Crystal	Space group	Method	V/N [Å³ per atom]
Li3NbS2Te2	Cmm2	DFT (PBE)	27
cubic CsSnBr3	Pm-3m, #221	DFT-LDA	36